First-principles data

the AlCu$_{3}$ (100) surface [Pmmn, No. 59] (6.3 Å thick layer) was studied in PET-OMAD-S (machine-learned potential), where its surface energy per unit area equals 1.48 J m⁻².
the ZnMg$_{5}$O$_{6}$ (100) surface [C2/m, No. 12] (19.0 Å thick layer) was studied in PBEsol, where its surface energy per unit area equals 1.00 J m⁻².
Within MACE-MPA-0 (machine-learned potential), the ordered Ga$_{0.5}$Al$_{0.5}$P (11-20) surface [P3m1, No. 156] (9.7 Å thick layer) is found to have a surface energy per unit area of 0.74 J m⁻².
Within PBE, the Hf$_{3}$O$_{8}$ (010) surface [Cmmm, No. 65] (5.6 Å thick layer) is found to have a surface energy per unit area of 0.70 J m⁻².
the barium monosilicide (001) surface [Cmcm, No. 63] (6.1 Å thick layer) was studied in PBEsol, where its surface energy per unit area equals 0.68 J m⁻².
The (0001) surface of β-Ge3N4 [P63/m] (7.7 Å film) was studied in r2SCAN (remark: doubtful: it includes the strain energy of another functional's geometry), where its surface energy per unit area equals 2.28 J m⁻².
Within SevenNet-l3i5 (machine-learned potential), the ruthenium (11-20) surface (8.2 Å thick layer) is found to have a surface energy per unit area of 2.98 J m⁻².
The (11-20) surface of B2NP [R3m] (10.1 Å film) was studied in LDA, where its surface energy per unit area equals 0.76 J m⁻².
The (100) surface of MgSiO3 [C2/m] (6.3 Å film) was studied in PBE, where its surface energy per unit area equals 0.11 J m⁻².
The (110) surface of Hf3CN2 [I4/mmm] (11.4 Å film) was studied in PBE, where its surface energy per unit area equals 1.56 J m⁻².
Within r2SCAN, the cesium oxide (11-20) surface [R-3m, No. 166] (8.5 Å thick layer) (remark: doubtful: it includes the strain energy of another functional's geometry) is found to have a surface energy per unit area of 0.19 J m⁻².
Within MACE-MPA-0 (machine-learned potential), the molybdenum monoarsenide (11-20) surface [P6$_{3}$/mmc, No. 194] (6.6 Å thick layer) is found to have a surface energy per unit area of 1.52 J m⁻².